Calculated properties

When CoCp(CO)2 adsorbed on amorphous HfO2 with 6.7 OH per nm² (coverage 0.84 per nm², intact) is calculated with r2SCAN+rVV10 (remark: one small patch, and a learned potential made the glass), the shortest bond from adsorbate O to surface Hf is 3.06 Å, the closest H···O hydrogen-bonding contact, surface O-H as donor is 1.99 Å, the largest change in Co–C bond distance upon adsorption is 0.036 Å and the largest-magnitude change in C-C bond length on adsorption (signed) is 0.026 Å.